PdBa2H4 in Pnma, (101) facet; r2SCAN+rVV10; surface energy 0.59 J m-2
ordered Hf0.5Zr0.5O2 in P2/c; r²SCAN; energy relative to competing phases 34 meV atom⁻¹
Sc3Au2AgO6 in C2/m; r²SCAN; theoretical density 7.35 g/cm^3; energy relative to competing phases 5 meV atom⁻¹; atomisation energy per atom 5.68 eV per atom
CsB4O6 in P21/c; r²SCAN; bulk modulus K 28 GPa
MoTe2O7 in P21/c; r²SCAN; shear modulus of elasticity 20 GPa; E-modulus 49 GPa
AlNb2Sc2C2Cl in P63/mmc; r²SCAN; magnetic moment 0.00 μ_B/atom
Ta5Ge3 in P4mm; r²SCAN; theoretical density 13.77 g/cm^3; energy relative to competing phases 225 meV atom⁻¹; atomisation energy per atom 6.62 eV per atom; Fermi-level density of states 0.39 per eV per atom
Hf4Ir7Ge6 in Im-3m; a learned potential, on slabs that it relaxed and DFT didn't; area-weighted surface energy of the Wulff shape (MLIP-relaxed slabs, no DFT relaxation) 2.17 J m-2; surface area share of the dominant form in the equilibrium morphology (slabs relaxed by ML potential, not DFT) 61 %; Wulff shape flatness (MLIP-relaxed slabs, no DFT relaxation) 1; elongation of the equilibrium crystal shape from slabs relaxed with a machine-learned potential rather than DFT 1; sphericity Ψ of the Wulff construction from slabs optimized with a machine-learned interatomic potential and not with DFT 0.95
Ga2ZnTi in P42/mmc; r²SCAN; average volume per atom 14.8 Å³/atom
Pt5RuNi5Co in Pmmm; r²SCAN; magnetic moment 0.88 μ_B/atom
BiRaTlTeO6 in F-43m; r2SCAN+rVV10; magnetic moment 0.00 μ_B/atom
GaZn2LiS4 in Pmn21; r2SCAN+rVV10; bulk modulus K 64 GPa